DFT results

compound & symmetry & case & functional & remark & ionization potential [eV] \\
\hline
LuSeO$_3$F(100) surface & P2$_1$/m & 8.5 Å film & r²SCAN+rVV10 & - & 7.6 \\
SrAgBiSe$_3$(010) surface & P2$_1$/m & 6.3 Å film & HSE06 hybrid DFT & - & 5.2 \\
TlAt & Fm-3m & (001) surface, 14.0 Å film & DFT-LDA & - & 5.5 \\
Sn2Ge2S3Se5 & Pm & sheet, 1 layer & rVV10 & doubtful & 6.2 \\
Cd$_3$SeTe$_2$(010) surface & Cc & 13.5 Å film & SOGGA & - & 5.3 \\
SrV$_2$O$_6$(110) surface & C2/m & 6.7 Å film & DFT-LDA & - & 6.7 \\
Y$_2$AuCuSi$_2$(11$\bar{2}$0) surface & P$\bar{6}$m2 & 4.2 Å film & r²SCAN+SOC & - & 4.1 \\
KAuS$_3$(001) surface & C2/c & 13.8 Å film & WC & - & 4.8 \\